Computed values

With r²SCAN, we obtain for ordered CuGa₀.₇₅Al₀.₂₅Se₂ in #1 (remark: signs depend on the cell's orientation) a piezoelectric strain constant d11 of 0.0 pC/N, a piezoelectric strain constant d12 of 0.0 pC/N, a piezoelectric strain constant d13 of 0.0 pC/N, a piezoelectric strain constant d14 of 0.1 pC/N, a piezoelectric strain constant d15 of 0.2 pC/N and a piezoelectric strain constant d16 of -0.3 pC/N.
With r²SCAN, we obtain for ordered AlSb₀.₁₂₅As₀.₈₇₅ in #216 (remark: signs depend on the cell's orientation) a piezoelectric strain constant d14 of 1.6 pC/N.
With r²SCAN, we obtain for ordered ZnGe₀.₅Si₀.₅N₂ in #4 (remark: signs depend on the cell's orientation) a piezoelectric strain constant d34 of -2.7 pC/N and a piezoelectric strain constant d36 of 0.1 pC/N.
Calculations on ordered AgAlTe₀.₅S₁.₅ in #5 with r²SCAN (remark: signs depend on the cell's orientation) yield a piezoelectric strain constant d34 of -7.7 pC/N and a piezoelectric strain constant d36 of -6.6 pC/N.